Q: What does rev-vdW-DF2 give for the elementary step SiH2Cl2* → SiHCl2* + H* on the Si termination of NbSi2(10-12) at 9.1 nm⁻² Cl precoverage (supercell area of 1.53 nm²) (remark: this method missed its lab check on clean surfaces' barriers; the surface itself rearranges; the layer rearranges into a higher form than its reference, and a lower one may exist; the layer rearranges into a lower form than its reference; the layer has a lower arrangement that the search missed; counts from the reactant's rearranged layer; the top may be too high, as its layer is in a higher form than the reactant's; the search may have missed a lower arrangement of the layer; may include a further rebuilding of the surface; the barrier may be far too high, as the top wasn't joined to the reactant; no saddle, as the path falls straight to the products)?
A: The energy at the proposed path's maximum minus that of the non-interacting adsorbed products is 1.26 eV.